Calculated properties

Cr solute in rhenium (space group P6₃/mmc, No. 194) was studied in PBEsol on r²SCAN geometries (remark: the same calculation in r2SCAN missed its lab check on differences between solutes), where its Q_vac (equilibrium, from the most stable site) equals 4.92 eV.
Ca solute in tungsten (space group Pm3̄n, No. 223) was studied in r2SCAN (remark: this method missed its lab check on differences between solutes), where its Q_vac (equilibrium, from the most stable site) equals 5.93 eV.